compound, space group, case, method, remark, result
wurtzite AlN with O on 6.25% of the anion sites and compensating vacancies on 2.08% of the cation sites, -, "(0001) film at -3% biaxial strain, Al47N45O3 cell", LDA, not checked against measurements, longitudinal sound speed along c at open circuit 11.47 km/s
bare Ru(0001) surface, -, "ordered monolayer of the alcohol C18H38O (R-OH → RO* + ½ H2, R = octadecyl), 5.29 molecules per nm², 1 per cell", r²SCAN+rVV10 on rev-vdW-DF2 geometries, this kind of calculation missed its lab check; such changes were mostly too negative, change in work function on coating -2.10 eV
Ga2O3 with an amorphous structure, -, "O vacancy (charge +1; the missing O was bonded to 4 Ga; nearest metals Ga at 1.7 Å, Ga at 2.1 Å, Ga at 2.2 Å, Ga at 2.3 Å and Ga at 3.3 Å)", r2SCAN, not checked against measurements; a learned potential made the glass; this form is never the stable one in HSE06, "standard deviation of the whole ESR pattern from In, Ga and H hyperfine splittings 106.3 mT; standard deviation of the whole ESR pattern from In, Ga and H hyperfine splittings (without the nucleus that adds most) 8.1 mT; participation ratio of the spin (as a share of a cell of about 180 atoms) 0.030"
4H-SiC, "P63mc, no. 186", "Ti–H defect pair (Ti(Si)–H(i)), 4H polytype, charge +1, Cs symmetry, local vibrational mode: the highest of 2, mainly a stretch of C-H", HSE06 at r²SCAN's lattice, "rough, as the stretch pulls hard on its neighbours", harmonic wavenumber 3258 cm-1
baddeleyite-type (P21/c) ZrO2 with 1.56% of O sites left empty and no charge compensation of the vacancies, -, "clamped to the polar phase's (001) plane at -2% biaxial strain, in its own lowest orientation, Zr32O63 cell", r²SCAN+rVV10, not checked against measurements, "mean static permittivity (at fixed strain) 18.9; static permittivity normal to the film (at fixed strain, with its long axis along the film's normal and its twofold axis in the film's plane) 16.0; mean optical permittivity 5.12; lowest principal static permittivity (at fixed strain) 15.7; middle principal static permittivity (at fixed strain) 19.9; highest principal static permittivity (at fixed strain) 21.1"
a-In-Zn-O (cation ratio In:Zn = 1:5), -, "Zn atom (bonded to 4 O at 1.87 to 2.08 Å), defect-free, quenched sample 1", r2SCAN, such values missed their lab check; a learned potential made the glass, quadrupole coupling C_Q of ⁶⁷Zn 26.6 MHz; field-gradient asymmetry η 0.18
gaseous Ga(SMe)3, -, name: tris(methanethiolato)gallium, binary-encounter-Bethe (BEB) theory on Hartree-Fock orbitals with an ωB97M-V threshold, not checked against measurements, total electron-impact ionization cross section at 70 eV 22.5 Å²; total electron-impact ionization cross section at 100 eV 21.4 Å²; total electron-impact ionization cross section at 200 eV 16.5 Å²; total electron-impact ionization cross section at 500 eV 9.61 Å²; total electron-impact ionization cross section at 1000 eV 5.84 Å²
gas-phase dissociative electron attachment e⁻ + GaMe(NH2)2 → Ga(NH2)2⁻ + CH3, -, -, CCSD(T)//ωB97X-D3(BJ), not checked against measurements, thermochemical threshold energy at 0 K 1.90 eV